Calculated properties

When CoGa2N3 (space group P-4m2) is calculated with r2SCAN, the largest atomic moment is 1.53 μB, the magnetisation is 0.00 T, the size of the spin polarisation at Fermi level is 0.00 % and the lead of parallel spins over the best other order is -84 meV per magnetic atom.
When the (001) face of Ir1 Mo1 Pd1 (space group P2/m, #10) is calculated with r2SCAN, the surface energy is 1.35 J/m².
When As1 Sc4 Te3 (space group Cmmm, #65) is calculated with r2SCAN+rVV10, the shear modulus is 43 GPa and the Young's modulus is 107 GPa.
When the (20-21) face of As2 Cu1 Ni1 (space group P-3m1, #164) (NM calculation) is calculated with r2SCAN, the work function is 4.91 eV.
When In3 Mo12 Rb1 S7 Se5 (space group Pm, #6) is calculated with r2SCAN+rVV10, the volume is 21.4 Å³ per atom.
We ran r2SCAN+rVV10 on the (100) face of Fe1 N5 Ni1 Th3 (space group C2/m, #12) and found that its surface energy is 1.61 J/m².
We ran r2SCAN on the (10-10) face of Be3 O4 Pb1 (space group P-62c, #190) and found that its surface energy is 0.51 J/m².
We ran PBEsol on RuPdBe2 (space group Pmma) and found that its density is 8.74 g/cm³, its energy above competing phases is 72 meV/atom and its states at Fermi level is 0.57 per eV per atom.